{"compound": "gaseous Lu(OH)2", "system": "name: dihydroxolutetium", "method": "ωB97X-D3(BJ)", "q_Hirshfeld(Lu) [e]": 0.60, "charge on each hydroxyl ligand (Hirshfeld) [e]": -0.30, "Lu Hirshfeld spin population": 0.96, "integrated spin density per hydroxyl ligand (Hirshfeld partitioning)": 0.02}
{"compound": "gaseous LuI3⁻", "system": "doublet, anion of: lutetium triiodide", "method": "ωB97X-D3(BJ)", "q_Hirshfeld(Lu) [e]": 0.10, "Hirshfeld charge per I atom [e]": -0.37, "Lu Hirshfeld spin population": 0.88, "Hirshfeld spin density on each iodine atom": 0.04}
{"compound": "gaseous Lu(OH)2⁺", "system": "singlet, cation of: dihydroxolutetium", "method": "ωB97X-D3(BJ)", "q_Hirshfeld(Lu) [e]": 1.40, "charge on each hydroxyl ligand (Hirshfeld) [e]": -0.20}
{"compound": "gaseous LuH", "system": "name: lutetium monohydride", "method": "ωB97X-D3(BJ)", "q_Hirshfeld(Lu) [e]": 0.27, "q_Hirshfeld(H) [e]": -0.27}
{"compound": "gaseous LuF3", "system": "name: lutetium trifluoride", "method": "ωB97X-D3(BJ)", "q_Hirshfeld(Lu) [e]": 1.11, "Hirshfeld charge per F atom [e]": -0.37}
{"compound": "gaseous LuCl2", "system": "name: lutetium dichloride", "method": "ωB97X-D3(BJ)", "q_Hirshfeld(Lu) [e]": 0.60, "Hirshfeld charge per Cl atom [e]": -0.30, "Lu Hirshfeld spin population": 0.94, "Hirshfeld spin density on each chlorine atom": 0.03}